r2SCAN meta-GGA gives the praseodymium thulium sulfide PrTmS₃ [P2₁/m, No. 11] a mean Bader charge (Pr) of 1.97 e, a mean Bader charge (Tm) of 1.98 e and a mean Bader charge (S) of -1.32 e.
r2SCAN meta-GGA predicts that the strontium platinum tin silicide SrPtSnSi₂ [I4mm, No. 107] has a mean Bader charge (Sr) of 1.40 e, a mean Bader charge (Pt) of -1.68 e, a mean Bader charge (Sn) of -0.15 e and a mean Bader charge (Si) of 0.21 e.
r2SCAN+U predicts that Cs₃VOF₅ [I4mm, No. 107] has a mean Bader charge (Cs) of 0.92 e, a mean Bader charge (V) of 2.28 e, a mean Bader charge (O) of -1.02 e and a mean Bader charge (F) of -0.80 e.
r2SCAN meta-GGA gives CeYCu2Si2 [P-3m1] a mean Bader charge (Ce) of 1.51 e, a mean Bader charge (Y) of 1.76 e, a mean Bader charge (Cu) of -0.59 e and a mean Bader charge (Si) of -1.05 e.
r2SCAN+U predicts that the potassium iron fluoride K₂FeF₆ [C2/m, No. 12] has a mean Bader charge (K) of 0.91 e, a mean Bader charge (Fe) of 2.23 e and a mean Bader charge (F) of -0.68 e.
r2SCAN meta-GGA gives the calcium magnesium germanide CaMgGe [Pnma, No. 62] a mean Bader charge (Ca) of 1.35 e, a mean Bader charge (Mg) of 1.47 e and a mean Bader charge (Ge) of -2.83 e.
r2SCAN+U gives SrLaCrSnO₆ [Pc, No. 7] a mean Bader charge (Sr) of 1.62 e, a mean Bader charge (La) of 2.16 e, a mean Bader charge (Cr) of 1.89 e, a mean Bader charge (Sn) of 2.55 e and a mean Bader charge (O) of -1.37 e.
r2SCAN meta-GGA predicts that the Zr-Ta-Co compound Zr₃TaCo₈ [R3m, No. 160] has a mean Bader charge (Zr) of 1.43 e, a mean Bader charge (Ta) of 0.81 e and a mean Bader charge (Co) of -0.64 e.
r2SCAN meta-GGA gives the magnesium copper germanide Mg₂Cu₃Ge₂ [C2/m, No. 12] a mean Bader charge (Mg) of 1.61 e, a mean Bader charge (Cu) of -0.43 e and a mean Bader charge (Ge) of -0.97 e.
r2SCAN meta-GGA predicts that the sodium cadmium molybdenum oxide Na₄Cd₃MoO₈ [R-3m, No. 166] has a mean Bader charge (Na) of 0.87 e, a mean Bader charge (Cd) of 1.24 e, a mean Bader charge (Mo) of 2.81 e and a mean Bader charge (O) of -1.25 e.
r2SCAN meta-GGA predicts that dicalcium hexaborate (Ca₂B₆O₁₁) [P2₁/c, No. 14] has a mean Bader charge (Ca) of 1.66 e, a mean Bader charge (B) of 2.43 e and a mean Bader charge (O) of -1.63 e.
r2SCAN+U gives the cobalt manganese aluminum oxide CoMnAlO₄ [P4₁22, No. 91] a mean Bader charge (Co) of 1.50 e, a mean Bader charge (Mn) of 1.51 e, a mean Bader charge (Al) of 2.58 e and a mean Bader charge (O) of -1.40 e.